Simulation summary

Within r2SCAN+rVV10, Sn3Mg [Pm-3m] is found to have a formation energy of 0.0 eV per atom.